Simulation summary

Q: What does PBEsol+SOC give for AlAu5Mn [P4/mmm, No. 123]?
A: The density of states within about 0.4 eV of the Fermi energy is 0.385 states/eV per atom, the maximum site-projected spin moment is 4.070 μB and the largest magnitude of the atomic orbital moment μ_L is 0.025 μB.

Q: What does r²SCAN give for In3N2Sb [P31m, No. 157]?
A: The density of states within about 0.4 eV of the Fermi energy is 0.197 states/eV per atom.

Q: What does r2SCAN+SOC give for In7Zn5 [Pmm2] (remark: doubtful)?
A: The density of states within about 0.4 eV of the Fermi energy is 0.360 states/eV per atom.

Task: estimate the v2-sregTM result for NbOF2 [P4/mmm, No. 123].
Answer: density of states within about 0.4 eV of the Fermi energy 0.497 states/eV per atom

Q: What does SG4 give for Al3Se2S [C2/c, No. 15]?
A: The density of states within about 0.4 eV of the Fermi energy is 0.406 states/eV per atom.

Task: estimate the r²SCAN result for Ti2Co4GaAl [P4/mmm] (P4/mmm order with 33% unlike pairs).
Answer: density of states within about 0.4 eV of the Fermi energy 0.721 states/eV per atom and energy relative to the P4/mmm ordering with 100% unlike pairs 173.5 meV/atom

Task: estimate the PBEsol result for MnFeNi6 [P4/mmm] (+2.4% shear strain between [110] and [001]).
Answer: density of states within about 0.4 eV of the Fermi energy 0.928 states/eV per atom, spin polarisation in the vicinity of the Fermi level -16.10 %, maximum site-projected spin moment 3.180 μB, strain energy E_s 2.926 meV/atom and tangential stress 3.606 GPa

Task: estimate the r²SCAN result for Li2Pt2La4In7Mg [P1, No. 1] (under biaxial strain of -1% in the (001) plane).
Answer: density of states within about 0.4 eV of the Fermi energy 0.588 states/eV per atom, strain energy E_s 1.550 meV/atom and mean biaxial stress (tension positive) -1.059 GPa

Task: estimate the r²SCAN result for Cr5CuSe8 [F-43m, No. 216] (under biaxial strain of +1.2% in the (001) plane).
Answer: density of states within about 0.4 eV of the Fermi energy 0.270 states/eV per atom, spin polarisation in the vicinity of the Fermi level 86.39 %, maximum site-projected spin moment 3.561 μB, strain energy E_s 0.555 meV/atom and mean biaxial stress (tension positive) 0.502 GPa

Task: estimate the WC result for cubic ScB12.
Answer: density of states within about 0.4 eV of the Fermi energy 0.080 states/eV per atom

Q: What does r²SCAN give for Sn4Ni [P3_121, No. 152] (using the IrSn4 cell parameters)?
A: The density of states within about 0.4 eV of the Fermi energy is 0.425 states/eV per atom, the shear modulus (VRH average) is 26.04 GPa, the polycrystalline Young's modulus (Hill) is 68.31 GPa, the elastic stiffness c11 is 94.06 GPa, the elastic stiffness c12 is 46.81 GPa and the elastic stiffness c13 is 39.28 GPa.

Task: estimate the vdW-DF-cx result for Bi2Cu2O7 [C2/m, No. 12].
Answer: density of states within about 0.4 eV of the Fermi energy 0.464 states/eV per atom